Computed values

When an O atom (bonded to 1 In and 2 Ga; 3.08 Å from the defect) at interstitial H (charge -1; as H on metal; nearest metals Zn at 1.7 Å, In at 1.9 Å, Zn at 3.0 Å, Ga at 3.3 Å and Ga at 3.5 Å) in underdense amorphous InGaZnO4 of density 5.53 g/cm³ is calculated with LAK on r2SCAN geometries (remark: such values missed their lab check; a learned potential made the glass; usually not the lowest form at this charge), the ¹⁷O C_Q is -4.44 MHz.

When the etch step (*O)3Si(OH) + HCl(g) → (*O)3SiCl + H2O(g) (HCl replacing OH) on α-quartz SiO2(10-10) with 7.6 vicinal silanols per nm² (computational cell spanning 1.31 nm² in the surface plane) is calculated with HSE06-D3(BJ)//r2SCAN+rVV10 with a CCSD(T) cluster correction (remark: r2SCAN+rVV10 missed its lab check on barriers), the ΔE‡ relative to the adsorbed reactants is 1.58 eV, the transition-state energy minus the sum of the isolated reactant energies is 1.17 eV and the reverse activation barrier with respect to the adsorbed final state is 1.17 eV.